Computed values

1. HfTiO4 (C2/m): PET-MAD-S 1.6 (machine-learned potential) volume 12.8 Å³ per atom
2. intermetallic FeCo₃ (No. 221): revPBE volume 11.4 Å³ per atom
3. potassium hexafluoroiridate(IV) (No. 164): DFT (PBE) magnetic moment 0.11 μB per atom
4. HfWO4 (Pc), +0.5% biaxial strain in the (001) plane: DFT (PBE) longest distance from W to its first shell of neighbours 2.182 Å, strain normal to the (001) plane -0.499 %
5. FeNi7 (Cmmm), +2.4% uniaxial strain along [001], other dimensions held: EAM (force field) energy relative to the unstrained cell 5.565 meV/atom, uniaxial stress, positive in tension 6.452 GPa
6. Sn₂CSiO₈ (No. 65): DFT (LDA) (remark: doubtful: it includes the strain energy of another functional's geometry) formation energy -1.67 eV per atom
7. Cr₂WMoN₄ (chromium tungsten molybdenum nitride) (No. 8), +1.2% equibiaxial strain in (100): PET-OMat-S (machine-learned potential) (remark: doubtful: the cells may differ in a second way, such as a distortion that only some of them made, so their differences needn't come from the stated change) energy relative to the unstrained cell 5.754 meV/atom, mean in-plane stress, positive in tension 5.507 GPa
8. KScAg₄O₄ (potassium scandium silver oxide) (No. 119): DFT (PBEsol) formation energy -0.94 eV per atom